Calculated properties

Compound & Symmetry & Case & Method & Result \\
\hline
Pb3AsClBr2 & P4/mmm & - & DFT (PBEsol) & calculated bandgap 0.00 eV \\
Rh3ReAs4 & Pm & -2% biaxial strain in the (001) plane & r²SCAN+SOC & DOS near E_F (about ±0.2 eV) 0.446 states/eV per atom \\